Computed values

Compound	Symmetry	System	Theory	Remark	Result
intermetallic Mn2CoPd8	#12	-	DFT (PBEsol)	-	mean bond length at the Mn site for 12-fold coordination 2.690 Å
(100)-oriented Pb5Se2Te3 surface	#71	8.9-Å-thick slab	HSE06 hybrid DFT	doubtful: the cells may differ in a second way, such as a distortion that only some of them made, so their differences needn't come from the stated change	IP 4.89 eV